Computed values

crystal	symmetry	case	functional	remark	⁶³Cu isotropic hyperfine constant [MHz]
alpha-quartz O$_2$Si	-	(Cu$_{\mathrm{i}}$ + Al$_{\mathrm{Si}}$) complex, charge +1, spin 1/2, about C1 symmetry, nucleus: Cu with 3 O at 1.86 to 1.99 Å, part of the defect and with the most spin	PBEsol on HSE06 geometries	transition-metal guests' couplings missed their lab check; much of the isotropic part may be the PAW potential's error; the orbital term is left out, and may be large	34.4
B4 OZn	-	(F$_{\mathrm{O}}$ + Cu$_{\mathrm{Zn}}$) complex, charge +1, spin 1/2, about Cs symmetry, nucleus: Cu with 3 O at 1.87 to 1.90 Å, part of the defect and with the most spin	DD-PBE0 on HSE06 geometries	transition-metal guests' couplings missed their lab check; much of the isotropic part may be the PAW potential's error; the orbital term is left out, and may be large	-239
rutile TiO2	P42/mnm	Cu on Ti's site, charge -1, spin 1, about D2h symmetry, nucleus: Cu with 6 O at 1.99 Å, part of the defect and with the most spin	PBEsol on HSE06 geometries	transition-metal guests' couplings missed their lab check; much of the isotropic part may be the PAW potential's error; the orbital term is left out, and may be large	-164